DFT results

compound, symmetry, system, theory, remark, result
LaRhGe, C2/m, "(001) slab, 5.2-Å-thick slab", DFT (r2SCAN), -, mean nearest-neighbour (NN) spacing 2.481 Å; height difference between the highest and lowest nuclei in the film 3.106 Å; shortest interatomic distance 2.455 Å
Sr2NiH5, I4mm, "(100) slab, 10.3-Å-thick slab", r²SCAN+rVV10, -, surface formation energy 0.90 J m-2
ordered Sn0.375Ge0.5625Si0.0625, Cm, -, DFT-PBEsol, doubtful: it relaxed to a cell whose proportions differ from the given one's by over 8%, DOS near EF (about ±0.4 eV) 0.145 states/eV per atom
Tl2SeBr6, I4/m, -, DFT-PBEsol, without LO-TO splitting, ω_max(Γ) 215 cm^-1
Sc6As5Se, C2/m, "neutral Se-on-As antisite (site 3 of 3), 36-atom cell", DFT-PBEsol, -, DOS near EF (about ±0.4 eV) 0.251 states/eV per atom
MnFeSn4, I422, -, HISS, -, magnetic moment 0.94 μB/atom
VSn2, P6222, "(0001) slab, 4.9-Å-thick slab", DFT-PBEsol, -, magnetic moment 0.94 μB/atom
Heusler ZrNi2Ga, Fm-3m, "(110) slab, 8.5-Å-thick slab", PET-MAD-S 1.6 (machine-learned potential), -, surface formation energy 1.69 J m-2
KPbF2Br, Cmcm, "(100) slab, 8.9-Å-thick slab", N12-SX, -, theoretical Eg^dir 5.060 eV
Cr2MoVO6, R3, "Au incorporated on the Cr sublattice (site 2 of 2), site fraction 1/8", hybrid DFT (HSE06), -, substitution energy E_sub 6.77 eV
Ru4Zn2GaGe, P4/mmm, "neutral Ru-on-Ge antisite defect, 32-atom supercell, referenced to the pure elements", r²SCAN-L, doubtful: it includes the strain energy of another functional's geometry, defect formation energy 1.63 eV
Ru4Co, R-3m, -, PET-OMat-S (machine-learned potential), -, heat of formation 0.16 eV per atom